Computed values

GFN1-xTB (tight binding) run on h-BN (#194), +1% uniaxial strain parallel to [1-100] finished: energy relative to the unstrained cell = 2.182 meV/atom, uniaxial stress, positive in tension = 7.609 GPa
GGA-PBEsol run on SnCO4 (#9), ε_biax = -1% in the (001) plane finished: lattice constant a = 7.884 Å, lattice constant b = 4.855 Å, lattice constant c = 7.758 Å, density = 4.587 g/cm³, mean distance to the nearest neighbour = 1.484 Å, shortest distance from C to its first shell of neighbours = 1.371 Å
PW91 run on Pt7NiGe2Si6 (#6), +1.6% uniaxial strain parallel to [100] finished: theoretical band gap = 0.00 eV
GGA-PBE run on BaPbZr2O6 (#25), ε_biax = +3% in the (001) plane (remark: doubtful) finished: hole mass (harmonic mean over directions) = 1.703 m_e
Tersoff (force field) run on wurtzite GaAs, +3.6% uniaxial strain parallel to [0001] finished: lowest optical phonon at the zone centre (negative if imaginary) = 88.24 cm⁻¹
PET-OMAD-S+D3(BJ) (machine-learned potential) run on ordered AlAs0.5Sb0.5 (#115) finished: lowest optical phonon at the zone centre (negative if imaginary) = 73.07 cm⁻¹
GGA-PBE run on PdHg (P213) finished: density = 13.57 g/cm³, mean distance to the nearest neighbour = 2.826 Å, lattice constant a = 5.316 Å, mean distance from the Pd site to its 7 nearest neighbours = 2.846 Å [experiment: a = 5.22 Å (FeSi type (B20)); PdHg (potarite, P4/mmm): density 15.03 g/cm³]
HSE run on InAlO3 (#161) finished: theoretical band gap = 3.88 eV